First-principles data

crystal & case & method & remark & most-stable-site segregation energy, bulk RuAl same-site reference, negative when bound [eV] \\
\hline
interstitial H at the Σ7 (321)[-111] symmetric tilt grain boundary in CsCl-type RuAl & 1.0 solute atoms per nm² & DFT (r2SCAN) & not checked against measurements & -0.45 \\